When Ge3HfO8 (No. 3) is calculated with DFT-PBEsol, the 50th-percentile optical transition energy is 9.365 eV and the ΔE_mix vs. Pbcn GeO2 and Pbcn HfO2 is 33.94 meV per atom.

We ran mBEEF on a 2D slab of ordered Hf0.5Ti0.5TaSe4 (No. 8) (1 layer) and found that its density of states within about 0.2 eV of the Fermi energy is 0.439 states/eV per atom.

When the (11-20) surface of HfZrAsP (P-6m2) (7.4 Å film) is calculated with DFT-r2SCAN, the mean NN distance is 2.542 Å, the extent of the slab's atomic coordinates along the surface normal is 5.951 Å and the shortest interatomic distance is 2.458 Å.

When In2Bi2SSeTe4 (Cm) is calculated with rVV10, the volume is 31.9 A^3/atom.